Computed values

crystal  symmetry  case  functional  remark  E_surf [J/m²]
Y2Al3Si2  C2/m  (001) surface, 12.9 Å film  DFT (LDA)  doubtful: it includes the strain energy of another functional's geometry  1.5